First-principles data

PBEsol run on Zr4CuAu3In4 [P-43m, no. 215] finished: energy relative to the composition-weighted average of ZrAuIn and ZrCuIn in their F-43m forms = 9.275 meV per atom